{"formula": "cobalt ditelluride", "sg": "Pa-3, no. 205", "xc": "LDA", "density of states N(E) averaged over approximately E_F ± 0.4 eV [states/eV per atom]": 0.722}
{"formula": "MoTiN2", "sg": "P-3m1, no. 164", "case": "O_N center, 1 in 18", "xc": "vdW-DF-C09", "density of states N(E) averaged over approximately E_F ± 0.4 eV [states/eV per atom]": 0.310}